Computed values

At the r2SCAN with semicore states level, an O atom (bonded to 3 In and 1 Zn at 2.04 to 2.24 Å) in In-Zn-O in the amorphous phase (In:Zn at. ratio 2:1) (pristine, quenched model 8) (remark: such values missed their lab check; a learned potential made the glass) shows a ¹⁷O NMR quadrupolar coupling parameter C_Q of 1.34 MHz.